First-principles data

We ran PET-OMAD-S (machine-learned potential) on AgSe (I4/m) (+2.4% uniaxial deformation along [001], cell otherwise fixed) and found that its energy relative to the unstrained cell is 5.764 meV/atom and its uniaxial stress, positive in tension is 3.164 GPa. When Nb12WO33 (C2) ((100)-plane biaxial strain: +0.5%) is calculated with DFT (PBEsol), the energy relative to the unstrained cell is 0.370 meV/atom and the mean in-plane stress, positive in tension is 0.985 GPa.